| formula | symmetry | method | remark | HgS–HgSe mixing energy (F$\bar{4}$3m endmembers as reference) [meV/atom] |
|---|---|---|---|---|
| Hg$_2$SSe | P$\bar{4}$m2 | r2SCAN meta-GGA | doubtful: it includes the strain energy of another functional's geometry | 4.914 |
| Hg$_4$S$_3$Se | P$\bar{4}$3m | WC | - | 4.500 |